{"compound": "Sb2Se3", "space_group": "Fdd2", "system": "(100) surface, ending in Sb over Se", "method": "r2SCAN+rVV10", "tensile surface stress τ averaged over in-plane directions [N/m]": -0.4}
{"compound": "Ca3AsCl3", "space_group": "Pm-3m", "system": "interstitial H, in the growth that favours it most", "method": "r2SCAN+rVV10 with HSE06 band edges", "remark": "further charges may be stable", "E_form at the VBM (q = +1) [eV]": 0.54, "E_form at the VBM (q = -1) [eV]": 3.19}
{"compound": "trigonal BiRu2O6", "space_group": "P-31m, trigonal", "system": "(10-11) surface plane, terminated by O over O and Ru", "method": "r²SCAN", "local magnetic moment of the topmost Ru atoms [μB]": 0.39}
{"compound": "hexagonal NbCrGe", "space_group": "P-62m, hexagonal", "system": "single phosphorus impurity atom", "method": "r²SCAN", "remark": "it replaces Ge; with a chemical potential of -0.04 eV for the replaced atom", "enthalpy of dissolution of the solute from its elemental form [eV]": -1.41}
{"compound": "2H-MoS2", "space_group": "P63/mmc", "system": "Ag on Mo's site, in the growth that favours it most", "method": "r2SCAN+rVV10 with HSE06 band edges", "E_form at the VBM (q = +1) [eV]": 4.25, "E_form at the VBM (q = 0) [eV]": 4.23, "E_form at the VBM (q = -1) [eV]": 4.86, "E_form at the VBM (q = -2) [eV]": 5.98, "E_form at the VBM (q = -3) [eV]": 7.65, "E_form at the VBM (q = -4) [eV]": 9.69}
{"compound": "tetragonal Rb2PdH4", "space_group": "P42/mnm, tetragonal", "system": "(201) surface plane, terminated by H over half a layer of Rb, H and Pd, from the bulk band edges", "method": "HSE", "CBM depth below vacuum [eV]": 1.01}
{"compound": "tetragonal CsTiF4", "space_group": "P4/nmm, tetragonal", "system": "(100) surface plane, terminated by half a layer of CsF over F, from the bulk band edges", "method": "HSE", "ionization potential [eV]": 4.34}
{"compound": "defect chalcopyrite zinc selenogallate", "system": "point defect Se_Zn", "method": "r2SCAN with HSE06 band edges", "trap level E_t − E_v (+2/+1) [eV]": 0.18, "trap depth E_c − E_t (+2/+1) [eV]": 2.34, "trap level E_t − E_v (+1/0) [eV]": 0.67, "trap depth E_c − E_t (+1/0) [eV]": 1.85, "trap level E_t − E_v (0/-1) [eV]": 1.80, "trap depth E_c − E_t (0/-1) [eV]": 0.71}
{"compound": "monoclinic RbSb2", "space_group": "C2/m, monoclinic", "system": "(20-1) surface plane, terminated by Sb over Sb and Rb, from the bulk band edges", "method": "HSE", "CBM depth below vacuum [eV]": 3.88}
{"compound": "Pb5Ti5O14", "space_group": "P1", "method": "r²SCAN", "E_f [eV per atom]": -2.43}
{"compound": "Pr5Si2O8(SeO3)3F", "space_group": "P-1", "system": "interstitial O, in the growth that favours it most", "method": "r2SCAN with HSE06 band edges", "remark": "further charges may be stable", "E_form at the VBM (q = 0) [eV]": 1.19, "E_form at the VBM (q = -2) [eV]": 7.30}
{"compound": "orthorhombic ordered CdTe0.75S0.25", "space_group": "Pmn21, orthorhombic", "system": "(100) surface plane, terminated by Cd2TeS over Cd, from the bulk band edges", "method": "HSE", "ionization potential [eV]": 5.81}